First-principles data

Task: estimate the r2SCAN meta-GGA result for a (010)-oriented surface of HoCrB4 (Pbam, orthorhombic) (terminated by 2 B over Ho).
Answer: work function 4.3 eV